Calculated properties

1. Rb$_2$TlRuCl$_6$ (space group I4/m): HSE06 calculated smallest direct band-gap energy E$_g$,dir 2.11 eV